First-principles data

crystal & symmetry & system & functional & energy relative to the unstrained structure [meV atom⁻¹] & avg. in-plane stress (+ = tension) [GPa] \\
\hline
kappa-AlFe$_{3}$C & No. 221 & (110) biaxial strain, ε = -0.75% & SevenNet-l3i5 (machine-learned potential) & 1.138 & -2.309 \\